DFT results

- BaMoON2 (C2221): DFT-r2SCAN electron band mass 0.99 m_e
- Ba3SrPd8 (R3m): DFT-r2SCAN atomic volume 21.1 Å^3/atom
- RbVBr3 (P63/mmc): r2SCAN+U+rVV10 electron density-of-states effective mass 10 m_e, effective density of states in the conduction band at 300 K 8.1e+20 cm^-3, separation between the lowest conduction band and the next one of the same spin 0.00 eV, mh 6.5 m_e, valence band DOS mass 11 m_e, effective density of states at the valence band edge at 300 K 9.6e+20 cm^-3
- Sr3CdBr8 (C222): r2SCAN+rVV10 enthalpy of formation -2.00 eV/atom
- TaWMo (P3m1): DFT-r2SCAN CIE L* 80, colour parameter a* 2, b* coordinate in CIELAB colour space 0.00, CIELAB chroma C* 2
- CaBi2TcO6 (P21/c): r2SCAN shifted to the HSE06 gap threshold energy for direct absorption of 1 per micrometer 2.95 eV, calculated offset of the absorption onset above the band gap 0.20 eV, threshold energy for direct absorption of 10 per micrometer 3.21 eV, absorption coefficient at 589 nm from direct transitions 0.00 per μm, photovoltaic efficiency limit of a 0.5 μm film from direct optical transitions 4.9 %
- ZrTi2ZnN (P4/mmm): DFT-r2SCAN calculated VBM–CBM gap 0.00 eV
- Cs3U3NpS8 (R-3m): r2SCAN+rVV10 magnetization M 0.80 μB per atom
- La2Mg4CuAu (Amm2): DFT-r2SCAN abs. cross section per particle volume (small sphere in water, 400–700 nm) 21 μm²/μm³, abs. cross section per particle volume (small sphere in water, 700–1350 nm) 4.5 μm²/μm³
- NaLiGa3 (Cmcm): DFT-r2SCAN NN Ga–Ga separation 2.57 angstrom, first-neighbor distance r(Li–Ga) 2.59 angstrom, first-neighbor distance r(Na–Ga) 3.05 angstrom
- K5PaO5 (C2/m): DFT-r2SCAN r2SCAN band gap before spin-orbit correction 2.59 eV
- Mg8Au2In3 (Cmmm): DFT-r2SCAN intraband plasma frequency 5.21 eV, √⟨v_F²⟩ 8.21 ×10⁵ m/s, λ × ρ0 15.7 ×10⁻¹⁶ Ω m², ωp,min 4.75 eV, largest principal plasma frequency 5.71 eV, ρλ along the most favorable axis 13.2 ×10⁻¹⁶ Ω m²
- palladium monoselenide (P42/mbc): DFT-HSE06 calculated minimum vertical gap between the valence and conduction bands 0.99 eV, calculated band gap with SOC 0.89 eV [experimental value: PdSe (P42/m): band gap = 0.2 eV (thermal gap)]
- Y4Au10Cd3 (Cmce): DFT-r2SCAN ⟨V_Bader⟩(Y) 14.8 Å3, ⟨V_Bader⟩(Au) 23.6 Å3, ⟨V_Bader⟩(Cd) 17.6 Å3
- La2Au4SnBi (P-3m1): DFT-r2SCAN principal component of the electric field gradient at the bismuth site -42.4 ×10²¹ V/m², asymmetry parameter of the electric field gradient at Bi 0.00, Bi NQCC (absolute value) 433 MHz, maximum bismuth nuclear quadrupole resonance (NQR) frequency 72.1 MHz
- K2Mn3Br2Cl6 (R-3m): r2SCAN+U+rVV10 calculated VBM–CBM gap 4.07 eV
- Zr(Se2O5)(SeO4) (Cc): DFT-r2SCAN mh at 6° to the (100) plane normal 3.1 m_e, effective hole mass parallel to b 10 m_e, mh at 6° to [001] 16 m_e
- Sc4GeSe2S (P2/m): DFT-r2SCAN CIE L* 66, colour parameter a* -5, b* coordinate in CIELAB colour space 6, CIELAB chroma C* 8
- HoPtAs (P63/mmc): DFT-r2SCAN abs. cross section per particle volume (small sphere in water, 400–700 nm) 16 μm²/μm³, abs. cross section per particle volume (small sphere in water, 700–1350 nm) 5.8 μm²/μm³
- Rb4Pa3UO12 (Im-3m): DFT-r2SCAN average QTAIM charge of Rb 0.84 e, average QTAIM charge of Pa 2.96 e, average QTAIM charge of U 2.81 e, average QTAIM charge of O -1.25 e
- ordered Zr0.5Ti1.5Ru (P4/mmm): DFT-r2SCAN average QTAIM charge of Zr 0.00 e, average QTAIM charge of Ti 1.08 e, average QTAIM charge of Ru -1.62 e
- Ti3Pd4In2 (C2/m): DFT-r2SCAN logarithmic derivative of the magnetic moment with respect to volume 1.79, K 142 GPa
- LaSi5 (C2/m): DFT-r2SCAN mean imaginary dielectric constant ε₂ due to interband transitions at wavelengths of 800 to 2500 nm 27
- Ir2ZnSn2 (Immm): DFT-r2SCAN CIE L* 71, colour parameter a* 5, b* coordinate in CIELAB colour space 5, CIELAB chroma C* 7